Formula, Symmetry, Functional, Density of states at the Fermi level [per eV per atom]
Ni8Rh2Ge, C2/m, r2SCAN, 1.03
ScTaFeRu, P4mm, r2SCAN, 0.30
HfTi2Se4, C2/m, r2SCAN, 0.35
Mg3IrPd2, Cmmm, r2SCAN, 0.23
La4Cu3Al, Pmm2, r2SCAN, 0.93
MgNiPdGa, F-43m, r2SCAN, 0.48
SrPdPtIn5, Imm2, r2SCAN, 0.28
NiRu3As6P2, P2/m, r2SCAN, 0.39
gallium-I, -, r2SCAN, 0.16
Ca3Pd2In2, Pbcm, r2SCAN, 0.42
CoNi4Pt7, P-1, r2SCAN, 0.91
ZrNi4As2, P42/mnm, r2SCAN, 0.74
La2MnAu3Ge4, P-4m2, r2SCAN, 0.26
Ag13Au3, Amm2, r2SCAN, 0.24
Fe2CoPd5, Pbam, r2SCAN, 0.46
MnNi4Zn3, R-3m, r2SCAN, 0.29
MoFeP, P21/m, r2SCAN, 0.53
Cs5NiAs2, Cmcm, r2SCAN+rVV10, 0.098
LaIn2Ga2, I4/mmm, r2SCAN, 0.40
CrMnB2, Amm2, r2SCAN, 0.30
Ta2VRh, P4/mmm, r2SCAN, 0.78
CaCuAu3, I4mm, r2SCAN, 0.40
Hf2TiRh4As4, Pm, r2SCAN, 0.70
Co2Se3S, C2/m, r2SCAN+rVV10, 0.57
La5InAl2, I4/mcm, r2SCAN, 0.79
WAl6, Cmcm, r2SCAN, 0.36
TaMoC, P3m1, r2SCAN, 0.34
Sr2RhGa3, P63/mmc, r2SCAN, 0.45
Ca3AgAl3Sn2, P-62m, r2SCAN, 0.22
HoIr3B2, P6/mmm, r2SCAN, 0.28
Y5S6, C2/m, r2SCAN, 0.37
CaAg2Al2, I4/mmm, r2SCAN, 0.47